The band of the twist of CH2 bonded to two C (mixed with the twist of CH2 bonded to C and Si; one mode per cell) at the reacting site after the step Si-H* + Si(nPr)Cl3 → Si-Si(nPr)Cl2* + HCl on (2×1)-reconstructed Si(100) surface with each dimer atom capped by a single H (1.2 nm² cell) was studied in rev-vdW-DF2 (remark: not checked against measurements; the product may have lower forms), where its infrared intensity (per cell, field normal to the surface) equals 0.2 km/mol.
Within LAK on r2SCAN geometries, a Ga atom (bonded to 4 O; 3.81 Å from the defect) at interstitial H (charge -1; as H on metal; nearest metals Zn at 1.7 Å, In at 2.1 Å, Zn at 2.9 Å, In at 2.9 Å and Ga at 3.3 Å) in InGaZnO4 in a low-density amorphous state at 4.75 g/cm³ (remark: such values missed their lab check; a learned potential made the glass; usually not the lowest form at this charge) is found to have a quadrupole coupling C_Q of ⁷¹Ga of -20.6 MHz.
The reaction O-H* + Ta(NMe2)5 → O-Ta(NMe2)4* + HNMe2 (first ligand exchange) on hydroxylated monoclinic HfO2(-111) with 2.3 terminal and 2.3 bridging OH/nm² (1.31 nm² cell) was studied in rev-vdW-DF2//r2SCAN+rVV10 (remark: not checked against measurements), where its adsorption energy before reaction (negative if bound) equals -1.10 eV, its reaction energy (from the separated reactants to the separated products) equals -0.87 eV, its reaction energy (from the separated reactants to the separated products, at the best site found) equals -1.88 eV, its reaction energy (from the separated reactants to the adsorbed products, before desorption) equals -1.61 eV and its desorption energy of the gaseous product equals 0.74 eV.
SiBrCH3(ads) → SiCH3(ads) + Br(ads) on the Mo(110) surface was studied in harmonic transition-state theory on RPBE//rev-vdW-DF2 (remark: no saddle, as the path falls straight to the products; a reactant or product has no intact minimum), where its log10 of the backward rate constant in s⁻¹ (300 °C, per site at unit coverages) equals -3.8.
Within RPBE//rev-vdW-DF2, the reaction SiH3OC(CH3)(CHC(CH3)(O))* → SiH2OC(CH3)(CHC(CH3)(O))* + H* on Si-terminated MnP-type RhSi(011) (axes b < a < c) (remark: a lower, chelated state may have been missed; the saddle is mainly another motion than the bond's breaking) is found to have an activation barrier from the adsorbed reactant of 0.03 eV.
Within optB88-vdW//rev-vdW-DF2, the CHNH2(a) → CNH2(a) + H(a) step on the C49-TiSi2(021) slab terminated by Si (bulk cell with a < c < b) (remark: the same calculation in rev-vdW-DF2 missed its lab check) is found to have an activation barrier from the adsorbed reactant of 0.90 eV.
Within PBEsol ΔSCF on r2SCAN+rVV10 geometries, a Cl atom (bonded to 3 Ru of the surface; one of 2 alike) of the adsorbed product of the step TiCl3* → TiCl2* + Cl* (earlier: TiCl4 dissociates at its bond to Cl) on adsorbate-free Ru (0001) facet (coverage 0.99 per nm²) (remark: not checked against measurements; the product may have lower forms) is found to have a core-level Cl 2p3/2 binding-energy shift (relative to Cl bonded to Ti in gaseous TiCl4, after adding the adsorbate-free surface's work function) of -1.88 eV.
Within TASK on r2SCAN geometries, SnO2 (P42/mnm) with Zr on 4.17% of the Sn sites (1.1×10²¹ cm⁻³) (periodic array of neutral dopants, at the undoped r2SCAN lattice, no spin-orbit coupling) (remark: not checked against measurements) is found to have a band velocity relative to the undoped band's (corrected for the array's band folding, conduction band, at the level that one electron per dopant would reach) of 0.96, a spectral weight kept by the unfolded band (conduction band, at the level that one electron per dopant would reach) of 95 %, a share of the band on Zr (conduction band, at the level that one electron per dopant would reach) of 0.4 % and a share of the band on the replaced atom before doping (conduction band, at the level that one electron per dopant would reach) of 2.3 %.
the reaction Al(CH3)2ClI* + TiI3* → Ti(CH3)I3* + Al(CH3)ClI* on Al-terminated Al3Ti(110) was studied in harmonic transition-state theory on optB88-vdW//rev-vdW-DF2 (remark: the same calculation in rev-vdW-DF2 missed its lab check on barriers; only an estimate, as no saddle converged), where its log10 of the forward rate constant in s⁻¹ (200 °C, per site at unit coverages) equals 1.6, its log10 of the forward rate constant in s⁻¹ (300 °C, per site at unit coverages) equals 3.3, its log10 of the forward rate constant in s⁻¹ (400 °C, per site at unit coverages) equals 4.5 and its log10 of the backward rate constant in s⁻¹ (300 °C, per site at unit coverages) equals 2.0.
Within transition-state theory on optB88-vdW//r2SCAN+rVV10, tetrakis(dimethylamido)hafnium adsorbed on a full inhibitor layer of butanoic acid (bound by nPrCOOH + OH* → C4H7O2* + H2O; 3.4 per nm²), less one molecule per cell, on a-SiO2 with a surface OH coverage of 4.1 per nm² (1.45 nm² cell) (remark: not checked against measurements; one patch of a glass that a learned potential made; the slab has a lower form; with estimated vibrations) is found to have a log10 of the rate constant of molecular desorption in s⁻¹ (150 °C) of 8.4, a log10 of the rate constant of molecular desorption in s⁻¹ (250 °C) of 11.1 and a log10 of the rate constant of molecular desorption in s⁻¹ (350 °C) of 12.9.
Within CCSD(T)//PBE0-D3(BJ), the gas-phase reaction AlH2(iPr) → AlH3 + propene (remark: the same calculation in ωB97M-V missed its lab check) is found to have an activation enthalpy at 298 K (one step) of 117.5 kJ/mol.
Within r2SCAN+rVV10, one Ar atom on suspended graphene with a hexagonal hexavacancy whose 6 edge carbons are substituted with O (at the transition state for passing through) is found to have a distance from the sheet's mid-plane of 0.00 Å, a lateral distance from the defect's centre of 0.00 Å, a Bader charge of Ar of 0.00 e, a shortest distance from the guest Ar to the sheet's O of 2.84 Å, a widening of the opening (mean in-plane move of the nearest atoms away from the guest) of 0.02 Å and a largest displacement of an atom of the sheet of 0.02 Å.
Ag5Pb2O6 (space group P-31m) (r2SCAN structure) was studied in HSE06 hybrid DFT, where its product ρλ of resistivity and mean free path (constant mean free path, along a) equals 41.7 ×10⁻¹⁶ Ω m², its product ρλ of resistivity and mean free path (constant mean free path, along c) equals 83.0 ×10⁻¹⁶ Ω m² and its product ρλ of resistivity and mean free path (constant mean free path, from the conductivity's mean over directions) equals 50.0 ×10⁻¹⁶ Ω m².
the gas-phase reaction HfI4 + SiCl(OSiH3)3 → HfClI3 + SiI(OSiH3)3 (second reactant: a molecular model of a chloride; surface modeled: silica) was studied in PW6B95-D3(BJ)//ωB97X-D3(BJ) (remark: not checked against measurements), where its reaction enthalpy at 298 K equals 6.4 kJ/mol.
a Pca2_1 Hf0.5Zr0.5O2 (111) slab in vacuum (6 cation layers) (polar axis c, Hf and Zr in alternate planes, 1×2 cell, with 2 × (OH⁻ added on the positive face and H⁺ added on the negative face) per 91 Å² cell) was studied in r2SCAN+rVV10 (remark: not checked against measurements), where its mean bond length of OH bound to 2 cations (at the polarization's negative face) equals 2.20 Å and its mean Bader charge of OH bound to 2 cations (at the polarization's negative face) equals -0.71 e.
Within r2SCAN+rVV10 on rescaled r2SCAN geometries, hydrogen trapped by the silicon vacancy in Pd2Si (space group P-62m, No. 189) (the lowest of the inequivalent Si sites) (remark: not checked against measurements) is found to have a log10 of the vacancies per host atom needed to trap half of the H (100 °C) of -11.3, a log10 of the vacancies per host atom needed to trap half of the H (400 °C) of -6.4 and a log10 of the vacancies per host atom needed to trap half of the H (800 °C) of -4.1.
gaseous AlCl(NH2)2 (name: diamidochloroaluminium) was studied in PBE0-D3(BJ)//ωB97X-D3(BJ), where its vertical ionization energy equals 9.39 eV.
Within HSE06 + Boltzmann transport with a constant mean free path, CaAuCd (space group Pnma, No. 62) (r2SCAN structure, axes b < a < c) (remark: not checked against measurements) is found to have a transverse orbital magnetoresistance Δρ/ρ (averaged over three axes, with field times mean free path at 100 T nm) of 3.4 %, a transverse orbital magnetoresistance Δρ/ρ (averaged over three axes, with field times mean free path at 1000 T nm) of 60 %, a longitudinal orbital magnetoresistance Δρ/ρ (averaged over three axes, with field times mean free path at 100 T nm) of 1.5 % and a longitudinal orbital magnetoresistance Δρ/ρ (averaged over three axes, with field times mean free path at 1000 T nm) of 21 %.
the reaction Cu(acac)* → Cu(CH3C(O)CHC(CH2)O)* + H* on Cu(111) (acac: acetylacetonate) was studied in r2SCAN+rVV10//rev-vdW-DF2 (remark: the same calculation in rev-vdW-DF2 missed its lab check), where its activation barrier from the adsorbed reactant equals 1.12 eV.
Within HSE06 on r2SCAN geometries, a Zn atom (neighbours O at 1.92, 1.94, 1.97 and 2.02 Å; nearest metal Zn at 2.93 Å; 4.67 Å from the defect) at an O vacancy (charge +1; the missing O was bonded to 3 Ga; nearest metals Ga at 1.7 Å, Ga at 2.7 Å, Ga at 3.2 Å, Zn at 3.3 Å and Zn at 3.4 Å) in amorphous In-Ga-Zn oxide (In:Ga:Zn = 1:2:1) (remark: a learned potential made the glass; this form is never the stable one in HSE06) is found to have a net s spin on the atom (in its PAW sphere) of 0.003 electrons, a net p spin on the atom (in its PAW sphere) of 0.003 electrons and a net d spin on the atom (in its PAW sphere) of 0.001 electrons.
gaseous Sr(O2CH) (name: (formato)strontium) was studied in binary-encounter-Bethe (BEB) theory on Hartree-Fock orbitals with an ωB97M-V threshold (remark: not checked against measurements), where its electron-impact ionization rate coefficient (Maxwellian electrons, kT = 2 eV) equals 4.8e-15 m³/s, its electron-impact ionization rate coefficient (Maxwellian electrons, kT = 3 eV) equals 1.5e-14 m³/s, its electron-impact ionization rate coefficient (Maxwellian electrons, kT = 5 eV) equals 4.1e-14 m³/s and its electron-impact ionization rate coefficient (Maxwellian electrons, kT = 10 eV) equals 1.1e-13 m³/s.
Within PBEsol + defect scattering theory, W on Si's site in NiSi2 (space group Fm-3m) (remark: not checked against measurements; the real crystal may never be dilute in its defects) is found to have a residual resistivity in the dilute limit of 51.0 μΩ cm per at.%.
A copper-for-lanthanum substitution in hexagonal La2O3 (space group P-3m1, No. 164) (in its lowest form at each charge) was studied in HSE06 hybrid DFT (remark: not checked against measurements), where its relaxation volume (charge 0) equals -3.9 Å³, its slope of the formation energy with tensile biaxial strain in the (001) plane (charge 0) equals -44 meV/%, its slope of the formation energy with tensile strain under uniaxial stress along [100] (charge 0, minimum over orientations) equals -37 meV/% and its slope of the formation energy with tensile strain under uniaxial stress along [100] (charge 0, maximum over orientations) equals 10 meV/%.
Within transition-state theory on optB88-vdW//r2SCAN+rVV10, the reaction O-H* + HfCl4 → O-HfCl3* + HCl at a full inhibitor layer of bis(dimethylamino)dimethylsilane (bound by SiMe2(NMe2)2 + H* → SiC4H12N* + C2H7N; 2.0 per nm²), less one molecule per cell, on a-TiO2 with a surface OH coverage of 4.1 per nm² (1.46 nm² cell, gas at 10 Pa) (remark: not checked against measurements; from a constrained structure, not a true saddle; one patch of a glass that a learned potential made; with estimated vibrations) is found to have a Arrhenius activation energy of the reaction from the adsorbed state (250 °C) of 0.39 eV, a log10 of the rate constant of the reaction from the adsorbed state in s⁻¹ (250 °C) of 9.4 and a log10 of the reaction probability per collision (250 °C) of 0.0.
the aqueous equilibrium [MoO2(OH)2(H2O)] + C2H5NO2 ⇌ [MoO2(C2H4NO2)(OH)(H2O)] + H2O (ligand, in any protonation state: acetohydroxamate) was studied in ωB97M-V/SMD//B3LYP-D4 with no outer waters (remark: not checked against measurements, and ωB97M-V/SMD's mean absolute error on binding constants is 8.1 log units), where its log10 of the equilibrium constant at 25 °C equals 6.4 and its standard Gibbs energy of reaction at 25 °C equals -36.7 kJ/mol.
Within DFT (PBEsol), H-phase Ti2AlN (r2SCAN structure) is found to have a product ρλ of resistivity and mean free path (constant mean free path, along a) of 14.4 ×10⁻¹⁶ Ω m², a product ρλ of resistivity and mean free path (constant mean free path, along c) of 14.3 ×10⁻¹⁶ Ω m² and a product ρλ of resistivity and mean free path (constant mean free path, from the conductivity's mean over directions) of 14.4 ×10⁻¹⁶ Ω m².
Within HSE06 hybrid DFT, Se on N's site in free-standing monolayer h-BN (remark: depends on the cell's size; not checked against measurements) is found to have a formation energy when neutral (from solid Se and N2 gas) of 5.66 eV.
An O atom (bonded to 2 In and 2 Zn; 3.58 Å from the defect) at an O vacancy holding one H (charge +1; as H on metal; the missing O was bonded to 2 In and 2 Zn; nearest metals Zn at 1.9 Å, In at 2.1 Å, In at 2.3 Å, Zn at 2.9 Å and Zn at 3.5 Å) in amorphous In-Zn-O with In:Zn = 1:2 was studied in HSE06 on r2SCAN geometries (remark: such values missed their lab check; a learned potential made the glass), where its quadrupole coupling C_Q of ¹⁷O equals 2.80 MHz.
Within r2SCAN meta-GGA, a Ga atom (bonded to 4 O; 2.32 Å from the defect) at interstitial H (charge +1; as a hydroxyl; nearest metals Ga at 2.2 Å, Ga at 2.3 Å, Ga at 2.6 Å, Ga at 2.9 Å and Ga at 2.9 Å) in amorphous Ga2O3 (remark: not checked against measurements; a learned potential made the glass; includes a lasting rearrangement of the glass; without the cell's charged background, about 0.2 eV higher per unit of positive charge; with the core hole its sign may differ) is found to have an initial-state Ga 1s binding-energy shift (relative to its element's mean in the defect-free film) of -0.03 eV and an initial-state Ga 1s binding-energy shift (relative to the same atom without the defect) of 0.01 eV.
Within DFT (PBEsol), ZrMoGe (space group Pnma, No. 62) (r2SCAN structure, axes b < a < c) is found to have a mean Fermi velocity of 3.77 ×10⁵ m/s.
A Ga atom (bonded to 5 O; to 4 O without the defect; 3.50 Å from the defect) at an O vacancy (charge +2; the missing O was bonded to 4 In; nearest metals In at 2.3 Å, In at 2.3 Å, In at 2.6 Å, In at 2.6 Å and In at 3.3 Å) in amorphous In-Ga-Zn oxide (In:Ga:Zn = 4:2:3) was studied in LAK on r2SCAN geometries (remark: such values missed their lab check; a learned potential made the glass), where its quadrupole coupling C_Q of ⁷¹Ga equals -23.7 MHz.
Within PBE0-D3(BJ) on r2SCAN+rVV10 geometries, the reaction Si-CH3 + HF → Si-F + CH4 of one molecule with one Si-CH3 bond in hydrogenated amorphous silicon carbon nitride (SiCN:H) with 39 at.% H (model composition Si36N22C28H54) (at one 1.85 Å bond picked for a low product, with the attacked Si bonded to 2 N and 2 C, and the leaving C to 3 H and 1 Si at angles of 108°, 110° and 114° to the bond) (remark: barely checked against measurements; the glass is a bond-switching model; probably about 0.2 eV too low, to judge by coupled cluster on molecules; the highest of 2 saddles) is found to have a transition-state energy (relative to the free gas and the empty glass) of 1.85 eV and an activation barrier (from the molecule's lowest state beside the bond) of 1.89 eV.